Computed values

Formula  Case  Method  Remark  Average bond length for the stretching mode [angstrom]
a-SiO2 terminated by OH at an areal density of 4.1 nm⁻²  band of the N-C stretch of CH2 bonded to C and N (mixed with the N-C stretch of CH3 bonded to N; the higher in wavenumber of 2 such; one mode per cell) at the reacting site before the step (O)2Hf(NEtMe)2* + H2O → (O)2Hf(NEtMe)(OH)* + HNEtMe (earlier: Hf(NEtMe)4 binds at O-H and loses NEtMe as HNEtMe, then the grafted group loses NEtMe as HNEtMe to another O-H), 1.5 nm² cell  rev-vdW-DF2  one small patch, and a learned potential made the glass  1.469